{"formula": "beta-N4Si3", "sg": "P6_3/m", "case": "substitutional Au on the Si site, charge +1, spin 1, about C1 symmetry, nucleus: N with 3 Si at 1.76 to 1.77 Å, 2.5 Å from the atom with the most spin", "xc": "PBEsol on HSE06 geometries", "isotropic ¹⁴N hyperfine coupling a [MHz]": 4.46, "axial ¹⁴N hyperfine coupling b (A∥ = a + 2b) [MHz]": 4.87, "quadrupole coupling eQVzz/h of ¹⁴N [MHz]": -0.83, "net spin on the atom (in its Voronoi cell) [electrons]": 0.187}
{"formula": "h-BN", "sg": "P63/mmc", "case": "vacancy of B next to interstitial H, at the measured lattice, charge -1, spin 1/2, about C2v symmetry, nucleus: N with 3 B at 1.44 to 1.48 Å, 2.46 Å from the atom with the most spin, mean of 2 alike", "xc": "PBEsol on HSE06 geometries", "isotropic ¹⁴N hyperfine coupling a [MHz]": 7.85, "axial ¹⁴N hyperfine coupling b (A∥ = a + 2b) [MHz]": 1.56, "quadrupole coupling eQVzz/h of ¹⁴N [MHz]": 0.07, "net spin on the atom (in its Voronoi cell) [electrons]": 0.025}
{"formula": "wurtzite GaN", "sg": "P63mc", "case": "Fe on Ga's site next to a vacancy of N, charge +1, spin 5/2, about Cs symmetry, nucleus: N with 1 Fe at 1.94 Å and 3 Ga at 1.95 to 1.96 Å, 1.94 Å from the atom with the most spin", "xc": "HSE06", "isotropic ¹⁴N hyperfine coupling a [MHz]": 4.74, "axial ¹⁴N hyperfine coupling b (A∥ = a + 2b) [MHz]": 0.85, "quadrupole coupling eQVzz/h of ¹⁴N [MHz]": -0.56, "field-gradient asymmetry η": 0.42, "net spin on the atom (in its Voronoi cell) [electrons]": 0.175, "net s spin on the atom (in its PAW sphere) [electrons]": 0.009}
{"formula": "wurtzite AlN", "sg": "P63mc", "case": "N on Al's site, charge -1, spin 1/2, about Cs symmetry, nucleus: N with 2 N at 1.45 Å, part of the defect and with the most spin", "xc": "PBEsol on HSE06 geometries", "isotropic ¹⁴N hyperfine coupling a [MHz]": 41.8, "axial ¹⁴N hyperfine coupling b (A∥ = a + 2b) [MHz]": 32.1, "quadrupole coupling eQVzz/h of ¹⁴N [MHz]": 4.51, "net spin on the atom (in its Voronoi cell) [electrons]": 0.560}
{"formula": "N2OSi2", "sg": "Cmc2_1", "case": "substitutional P on the Si site paired with the H interstitial, charge -1, spin 1/2, about C1 symmetry, nucleus: N with 2 Si at 1.64 to 1.65 Å, 2.76 Å from the atom with the most spin", "xc": "HSE06", "remark": "this charge is never the stable one", "isotropic ¹⁴N hyperfine coupling a [MHz]": 18.7, "axial ¹⁴N hyperfine coupling b (A∥ = a + 2b) [MHz]": 2.93, "quadrupole coupling eQVzz/h of ¹⁴N [MHz]": 1.11, "field-gradient asymmetry η": 0.77, "net spin on the atom (in its Voronoi cell) [electrons]": 0.065, "net s spin on the atom (in its PAW sphere) [electrons]": 0.007}
{"formula": "4H-CSi", "case": "N interstitial, 4H polytype, charge +2, spin 1/2, about Cs symmetry, nucleus: N with 1 C at 1.27 Å and 2 Si at 1.84 Å, part of the defect and with the most spin", "xc": "DD-PBE0 on HSE06 geometries", "isotropic ¹⁴N hyperfine coupling a [MHz]": 16.9, "axial ¹⁴N hyperfine coupling b (A∥ = a + 2b) [MHz]": 25.4, "quadrupole coupling eQVzz/h of ¹⁴N [MHz]": 1.82, "net spin on the atom (in its Voronoi cell) [electrons]": 0.444}
{"formula": "wurtzite OZn", "case": "substitutional N on the O site paired with the Zn vacancy, charge 0, spin 1/2, about C1 symmetry, nucleus: N with 1 O at 1.37 Å and 2 Zn at 1.99 Å, part of the defect and with the most spin", "xc": "PBEsol on HSE06 geometries", "remark": "this charge is never the stable one", "isotropic ¹⁴N hyperfine coupling a [MHz]": 27.9, "axial ¹⁴N hyperfine coupling b (A∥ = a + 2b) [MHz]": 31.7, "quadrupole coupling eQVzz/h of ¹⁴N [MHz]": -4.96, "net spin on the atom (in its Voronoi cell) [electrons]": 0.633}